{"compound": "Cu3 Pd3 Sc2", "space_group": "Pmmm, #47", "method": "r2SCAN", "permittivity at 633 nm (ε1)": 6.2, "permittivity at 633 nm (ε2)": 22}